Calculated properties

Calculations on H3PO4-mediated Si–O bond scission in the SiO2 model cluster SiF3-OSi(OSiH3)3 in water (microsolvated by 3 extra waters, 1 mol/L etchant, associative route) with ωB97M-V/C-PCM//B3LYP-D4 (remark: this method missed its lab check) yield a free energy of intermediate 1 (adduct) at 25 °C with respect to the separated reactants of 6.0 kJ/mol.
Calculations on Ga-As cleavage by aqueous acetic acid in a Ga(OH)2(H2O)-AsH2 cluster representing GaAs (plus 3 explicit H2O, etchant conc. 1 M, route beginning with attachment of the incoming group to the metal) with ωB97M-V/C-PCM//B3LYP-D4 (remark: this method missed its lab check; includes the metal's uptake of water; the metal may hold too few waters) yield a Gibbs free energy of the first intermediate (bond intact, new non-water ligand on the metal) relative to the separated reactants at 25 °C of -20.8 kJ/mol and a TS2 free energy referenced to the free reactants (H-transfer step, T = 25 °C) of 67.0 kJ/mol.
With ωB97M-V/C-PCM//B3LYP-D4, we obtain for Si–O bond cleavage in SiF3-OSiH3 (SiO2 cluster model) by HF with H3PO4 in aqueous solution (3 extra explicit H2O, [preassociated etchant] = 1 M, associative mechanism) (remark: this method missed its lab check) a free energy of intermediate 1 (adduct) at 25 °C with respect to the separated reactants of 7.5 kJ/mol.
Calculations on Si-N bond breaking by H2O (H3PO4-assisted, aqueous, Si3N4 cluster model Si(NHSiH3)F2-NHSiH3) (microsolvated by 3 extra waters, 1 mol/L etchant, associative route) with r2SCAN-D4/SMD//B3LYP-D4 (remark: this method missed its lab check) yield a free energy of intermediate 1 (adduct) at 25 °C with respect to the separated reactants of 16.4 kJ/mol.
Calculations on the aqueous cleavage of the Ga-As bond of Ga(OH)2(H2O)-AsH2 (a cluster model of GaAs) by H2SO4 (3 further explicit waters, etchant at 1 mol/L, its parts already together, a path on which the metal first binds the new group) with r2SCAN-D4/SMD//B3LYP-D4 (remark: this method missed its lab check; includes the metal's uptake of water; the metal may hold too few waters) yield a G(INT1) − G(separated reactants), intact bond, metal with no new group other than water, 25 °C of -21.3 kJ/mol.
With ωB97M-V/SMD//B3LYP-D4, we obtain for HF-mediated Ga–P bond scission in the GaP model cluster Ga(OH)2(H2O)-PH2 in water (plus 4 explicit H2O, etchant conc. 1 M, route beginning with attachment of the incoming group to the metal) (remark: this method missed its lab check; includes the metal's uptake of water; the metal may hold too few waters) a G(INT1) − G(separated reactants), intact bond, metal with no new group other than water, 25 °C of 2.7 kJ/mol.
Calculations on the cleavage of the Ge–Cl bond in Ge(OH)3-Cl by aqueous H3PO4 (microsolvated by 3 extra waters, 1 mol/L etchant, associative route) with ωB97M-V/SMD//B3LYP-D4 (remark: this method missed its lab check) yield a free energy of intermediate 1 (adduct) at 25 °C with respect to the separated reactants of 2.8 kJ/mol.
Calculations on the aqueous cleavage of the P-O bond of PO(OH)2-OPO(OH)2 (a cluster model of phosphosilicate glass) by HF2⁻ (3 further explicit waters, etchant at 1 mol/L, associative path) with ωB97M-V/SMD//B3LYP-D4 (remark: this method missed its lab check) yield a free energy of intermediate 1 (adduct) at 25 °C with respect to the separated reactants of 9.9 kJ/mol.